Computed values

Calculations on the (100) surface of RbICl (space group P-1) (9.1 Å film) with r2SCAN+D3(BJ)-ATM yield an electron affinity of 3.32 eV. With HSE06, we obtain for Si on the B site in In$_{2}$AlBSb$_{4}$ (space group Pmm2) (1 in every 4 substituted) a calculated HOMO-LUMO energy gap ΔE$_{HL}$ of 0.000 eV. Calculations on CdS (space group Cmc2$_{1}$) with PBEsol yield a m$_{e}$* of 0.11 mₑ. As measured, CdS (phase not stated) has an electron mass of 0.2 m_e (isotropic). With PBEsol, we obtain for UCoAl (space group P$\bar{6}$2m) a spin polarisation of the electronic states near the Fermi level of 48.41 % and a max. atomic spin moment m$_{s}$ of 0.953 Bohr magnetons. With PBEsol+SOC, we obtain for a HfMoO$_{4}$(100) slab (space group Cmmm) (6.7-Å-thick slab) a calculated energy gap of 0.00 eV. With HSE06, we obtain for a MnFeCoNi(11$\bar{2}$0) slab (space group P3m1) (3.7-Å-thick slab) a mean density of states in a window of roughly ±0.2 eV centred on E$_{F}$ of 0.186 states/eV per atom, a spin polarisation of the electronic states near the Fermi level of 35.73 % and a max. atomic spin moment m$_{s}$ of 4.209 Bohr magnetons. Calculations on Bi substituting for Ti (8-fold site) in Ti5Sn3 (space group P63/mcm) (1 in 20) with HSE06 yield an energy of substitution of 3.64 eV. With PBEsol, we obtain for Ge on the Al site (next to 6 Al and 8 Ru) in Ru$_{3}$AuAl$_{4}$ (space group Pmmm) (1 in every 16 substituted) a mean density of states in a window of roughly ±0.4 eV centred on E$_{F}$ of 0.223 states/eV per atom.